First-principles data

formula  space group  system  functional  remark  result
orthorhombic BCo₃O₆  Pnma  -  r2SCAN meta-GGA  -  volume 8 A^3/atom
tetragonal Mg₆Pd₃Sn (001)  P4/mmm  -  r2SCAN meta-GGA  -  work function 4.3 eV
rhombohedral CuLuTe₄Zn₂  R3m  -  r2SCAN+rVV10  -  crystallographic density D_x 6.49 g/cm³; ΔE vs. competing phases 95 meV per atom; cohesive energy per atom 3.43 eV atom⁻¹
Nd(OH)2F  P21/m  -  the Bethe-Salpeter equation (on r2SCAN's bands)  -  lowest singlet exciton binding energy from the Bethe–Salpeter equation 0.897 eV; splitting between the lowest singlet and the lowest bright exciton 0.000 meV; splitting between the lowest singlet and the first non-dark singlet 0.000 meV; total oscillator strength f_tot of the first bright exciton 1.35 per nm³; polarization-maximized oscillator strength of the lowest bright excitonic transition 4.1 per nm³; exciton singlet–triplet splitting 145.0 meV
tetragonal Al₄In₄SiSnTe₈  P4̄  -  r2SCAN+rVV10  -  crystallographic density D_x 4.92 g/cm³; ΔE vs. competing phases 20 meV per atom; cohesive energy per atom 3.37 eV atom⁻¹
monoclinic AsGeMo  Cm  temperature: 300  Boltzmann equation in PET-MAD, on a structure that the potential relaxed and DFT didn't  -  average κ_L at room temperature (MLIP, BTE) 12.34 W/mK; MLIP-BTE lattice thermal conductivity κ_L in the best-conducting direction at room temperature 12.81 W/mK; LTC in the most thermally resistive direction at room temperature from the phonon Boltzmann equation with MLIP force constants 11.78 W/mK; ratio of κ_L along the most conductive direction to that along the least conductive at room temperature (Boltzmann transport, ML interatomic potential) 1.09; mean phonon thermal conductivity κ_ph at room temperature for isotopically pure material (Boltzmann transport, machine-learned force field) 13.14 W/mK; mean ratio of phonon linewidth to phonon frequency at room temperature from the Boltzmann equation with MLIP force constants 0.50 %
orthorhombic VOF (vanadium(III) oxyfluoride)  Pnma  -  r2SCAN+U  -  shear modulus 49 GPa; Young's modulus 127 GPa
orthorhombic Cs₂O₂Zn  Ibam  temperature: 900, bands: hse06, carriers: electrons, doping: 19  phonons at Γ and the response to a field (r2SCAN)  -  static dielectric constant used in AMSET 13.7; effective POP energy 29 meV
orthorhombic AsSTm  Pnma  -  r2SCAN+rVV10  -  daylight transmittance at a film thickness of 10 nm 45 %; plasmonic quality factor −ε_1/ε_2 at 1064 nm 0.00; optical reflectivity at a wavelength of 1064 nm 54 %; variation of reflectance R with polarisation at 1064 nm 34 points
monoclinic F₅FeGa  C2/m  -  r2SCAN+U  -  shear modulus 39 GPa; Young's modulus 93 GPa
orthorhombic AsCuSeTe  Pnma  -  r2SCAN+rVV10  -  crystallographic density D_x 5.90 g/cm³; cohesive energy per atom 3.18 eV atom⁻¹
rhombohedral MnO₆PtRh₂  R3  temperature: 300  r2SCAN+U  without scattering by spins  maximum directional κ_L at room temperature from the r2SCAN+U phonon Boltzmann transport equation 22.94 W/mK; average κ_L at room temperature without isotope scattering (r2SCAN+U, phonon BTE) 21.92 W/mK; κ_L along a at room temperature (BTE, r2SCAN+U) 22.94 W/mK; lattice thermal conductivity along the b axis at room temperature (BTE, r2SCAN+U) 22.94 W/mK; c-axis lattice thermal conductivity at room temperature from the Boltzmann transport equation with r2SCAN+U 19.75 W/mK